{"compound": "the gas-phase reaction Sb(OtBu)3 + H2O → Sb(OH)(OtBu)2 + tBuOH", "method": "PBE0-D3(BJ)", "magnitude of the transition state's imaginary frequency [cm-1]": 414, "O-H distance in the transition state (breaking bond) [Å]": 1.344, "Sb-O distance in the transition state (breaking bond) [Å]": 2.173, "O-H distance in the transition state (forming bond) [Å]": 1.095, "Sb-O distance in the transition state (forming bond) [Å]": 2.213}